Simulation summary

Q: What does transition-state theory on rev-vdW-DF2//r2SCAN+rVV10 give for WCl5 adsorbed on a full inhibitor layer of aniline (bound by aniline → C6H6N* + ½ H2; 2.7 per nm²), less one molecule per cell, on bare W(110) (1.48 nm² cell, gas at 10 Pa) (remark: not checked against measurements; with estimated vibrations)?
A: The base-10 logarithm of the equilibrium fractional coverage of the intact adsorbate at 400 °C, without reactions is 0.0.

Task: estimate the transition-state theory on ωB97M-V//r2SCAN+rVV10 result for H2 adsorbed on a full inhibitor layer of butanoic acid (bound by nPrCOOH + OH* → C4H7O2* + H2O; 4.5 per nm²) on amorphous Al2O3 with 7.2 OH per nm² (1.11 nm² cell, gas at 10 Pa) (remark: r2SCAN+rVV10 missed its lab check on layers' densities and losses; one patch of a glass that a learned potential made; the reference surface relaxed to a lower form; the slab has a lower form).
Answer: base-10 logarithm of the equilibrium fractional coverage of the intact adsorbate at 250 °C, without reactions -8.3

Q: What does transition-state theory on rev-vdW-DF2//r2SCAN+rVV10 give for the reaction O-H* + Hf(MeCp)2Me2 → O-Hf(MeCp)2Me* + CH4 (Hf(MeCp)2Me2 = dimethylbis(methylcyclopentadienyl)hafnium) on TiN(111), with a full layer of O in the places of the next N, and H on one O in three (1.62 nm² cell, gas at 10 Pa) (remark: this method missed its lab check on sticking probabilities; a higher saddle may lie on the way)?
A: The Arrhenius activation energy for reaction from the adsorbed state (250 °C) is 0.58 eV, the common logarithm of the forward reaction rate coefficient (per second, from the adsorbed state) at 250 °C is 6.5 and the decadic logarithm of the reaction probability per incident molecule at 250 °C is -3.2.

Task: estimate the transition-state theory on r2SCAN+rVV10 result for the reaction O-H* + ZrCp(NMe2)3 → O-Zr(C5H5)(NMe2)2* + HNMe2 (ZrCp(NMe2)3 = (cyclopentadienyl)tris(dimethylamido)zirconium) at a full inhibitor layer of butanethiol (bound by BuSH + OH* → C4H9S* + H2O; 3.3 per nm²), less one molecule per cell, on amorphous HfO2 surface bearing 6.7 OH groups per nm² (in-plane cell area 1.19 nm², pressure of the gas 10 Pa) (remark: not checked against measurements; an unconfirmed saddle; one patch of a glass that a learned potential made; the separated products may be too high; with estimated vibrations).
Answer: log10 of the net turnover frequency in s⁻¹ at 150 °C, neglecting competing reactions 2.3, log10 of the net turnover frequency in s⁻¹ at 250 °C, neglecting competing reactions 0.9 and log10 of the net turnover frequency in s⁻¹ at 350 °C, neglecting competing reactions 0.0

Q: What does transition-state theory on optB88-vdW//r2SCAN+rVV10 give for the reaction Ru(EtCp)2 → C14H17Ru* + H* (by C-H scission; Ru(EtCp)2 = bis(ethylcyclopentadienyl)ruthenium) at a full inhibitor layer of (dimethylamino)trimethylsilane (bound by SiMe3(NMe2) → SiC5H14N* + ½ H2; 2.2 per nm²) on bare ruthenium(10-10) (in-plane cell area 0.92 nm², pressure of the gas 10 Pa) (remark: not checked against measurements; its electronic state is in doubt; r2SCAN+rVV10's magnetism here may be an artefact; with estimated vibrations)?
A: The Arrhenius activation energy for reaction from the adsorbed state (250 °C) is 0.63 eV, the common logarithm of the forward reaction rate coefficient (per second, from the adsorbed state) at 250 °C is 7.5, the log kb (base 10, backward reaction, s⁻¹) at 250 °C is 5.9 and the decadic logarithm of the reaction probability per incident molecule at 250 °C is 0.0.

Q: What does transition-state theory on r2SCAN+rVV10 give for the reaction [C6H5O3P]H* + MoO2Cl2 → [C6H5O3P]MoO2Cl* + HCl at a full inhibitor layer of phenylphosphonic acid (bound by PhPO3H2 + OH* → PC6H6O3* + H2O; 3.4 per nm²) on amorphous SiO2 surface bearing 4.1 OH groups per nm² (in-plane cell area 1.45 nm², pressure of the gas 10 Pa) (remark: not checked against measurements; one patch of a glass that a learned potential made; the slab has a lower form; with estimated vibrations)?
A: The log10 of the net turnover frequency in s⁻¹ at 250 °C, neglecting competing reactions is -2.3, the log10 of the net turnover frequency in s⁻¹ at 400 °C, neglecting competing reactions is -2.0 and the log10 of the net turnover frequency in s⁻¹ at 550 °C, neglecting competing reactions is -1.7.

Task: estimate the transition-state theory on HSE06-D3(BJ)//r2SCAN+rVV10 result for the reaction N-H* + Hf(MeCp)2Me(OMe) → N-Hf(MeCp)2(OMe)* + CH4 (Hf(MeCp)2Me(OMe) = methoxo(methyl)bis(methylcyclopentadienyl)hafnium) on Si(100)-(2×1), with one NH2 and one H on each dimer, and every NH2 on the same side of the row (1.18 nm² cell, gas at 10 Pa) (remark: not checked against measurements).
Answer: log10(k_des/s⁻¹) of the gaseous product at 250 °C 12.9

Q: What does r2SCAN+rVV10 give for MoOCl4 adsorbed on distorted bare cubic TaN(100) surface (slab cell with a surface area of 1.54 nm²) (remark: not checked against measurements; a bond of the adsorbed molecule is much longer than in the gas; a structure isn't fully relaxed; the ideal slab's distortion is peculiar to this cell)?
A: The energy change on adsorption of the intact molecule (negative if bound) is -7.72 eV.

Q: What does transition-state theory on r2SCAN+rVV10 give for the reaction Ru(acac)(CO)2* + H2 → RuH(CO)2* + Hacac on amorphous MoO3 with 4.1 OH per nm² (a model of molybdenum's native oxide), carrying the product of O-H* + Ru(acac)2(CO)2 → O-Ru(acac)(CO)2* + Hacac (in-plane cell area 1.46 nm², pressure of the gas 10 Pa) (remark: not checked against measurements; a lower path may exist; one patch of a glass that a learned potential made; the precursor's own reaction is doubtful)?
A: The Arrhenius activation energy for reaction from the adsorbed state (250 °C) is 1.88 eV, the log10 of the prefactor of the reaction from the adsorbed state in s⁻¹ at 250 °C is 11.8, the common logarithm of the forward reaction rate coefficient (per second, from the adsorbed state) at 250 °C is -6.4, the log kb (base 10, backward reaction, s⁻¹) at 250 °C is -5.6 and the decadic logarithm of the reaction probability per incident molecule at 250 °C is -19.3.

Task: estimate the r2SCAN+rVV10 result for the reaction O-[C3H9Si]* + MoCl5 → O-MoCl4* + [C3H9Si]Cl at a full inhibitor layer of (dimethylamino)trimethylsilane (bound by SiMe3(NMe2) + H* → SiC3H9* + C2H7N; 2.8 per nm²) on OH-terminated wurtzite ZnO(0001) with a bridging hydroxyl density of 5.6 nm⁻² (slab cell with a surface area of 1.44 nm²) (remark: a surface atom is drawn up, over an unknown barrier; may be too low, as electrons probably enter the slab's coarsely sampled conduction band; other bonds change too; the polar slab has an unscreened field).
Answer: Si–Cl distance of the forming or breaking bond in the activated complex 2.61 angstrom, Mo–O distance of the forming or breaking bond in the activated complex 1.75 angstrom, Si–O distance of the forming or breaking bond in the activated complex 1.86 angstrom and Mo–Cl distance of the forming or breaking bond in the activated complex 2.50 angstrom

Q: What does transition-state theory on r2SCAN+rVV10 give for (cyclopentadienyl)trimethoxohafnium adsorbed on a full inhibitor layer of butanethiol (bound by BuSH → C4H9S* + ½ H2; 6.1 per nm²), less one molecule per cell, on bare Cu(111) (1.48 nm² cell, gas at 10 Pa) (remark: not checked against measurements; with estimated vibrations)?
A: The base-10 logarithm of the equilibrium fractional coverage of the intact adsorbate at 250 °C, without reactions is -7.3.

Task: estimate the transition-state theory on rev-vdW-DF2//r2SCAN+rVV10 result for the reaction Ru(tmm)(CO)3 → Ru(tmm)(CO)2* + CO (Ru(tmm)(CO)3 = tricarbonyl(trimethylenemethane)ruthenium) at a full inhibitor layer of butylphosphonic acid (bound by BuPO3H2 → PC4H10O3* + H*; 2.8 per nm²), less one molecule per cell, on Co native oxide surface model: wurtzite CoO(0001), 5.7 OH/nm², all bridging (in-plane cell area 1.40 nm², pressure of the gas 10 Pa) (remark: not checked against measurements; a product has no bond to the surface, and might desorb; an unconfirmed saddle; the separated products may be too high; this method nearly closes the oxide's gap; with estimated vibrations).
Answer: log10 of the net turnover frequency in s⁻¹ at 150 °C, neglecting competing reactions -14.3, log10 of the net turnover frequency in s⁻¹ at 250 °C, neglecting competing reactions -11.7 and log10 of the net turnover frequency in s⁻¹ at 350 °C, neglecting competing reactions -9.8